Calculated properties

a Si dangling bond (backed by two Si and one Ge) near the interface of HfO2/SiO2 on Si0.5Ge0.5(001) strained to Si, 0.6 Å into the Si0.5Ge0.5 from interface 4, the lower (001) face of Si0.5Ge0.5 against SiO2, total charge +1, reaction: Si-H + H in a bond of the channel → bare Si + H2 by r2SCAN + transition-state theory with a kT/h prefactor (remark: one path at one site in one model; a lower spin state wasn't relaxed; the same calculation in HSE06 missed its lab check) => log10 of the forward rate constant (s⁻¹) from the ZPE-corrected barrier at 125 °C 4.8, log10 of the forward rate constant (s⁻¹) from the ZPE-corrected barrier at 400 °C 8.3, common logarithm of the zero-point-corrected back-reaction rate in s⁻¹ at 125 °C 6.7, common logarithm of the zero-point-corrected back-reaction rate in s⁻¹ at 400 °C 9.5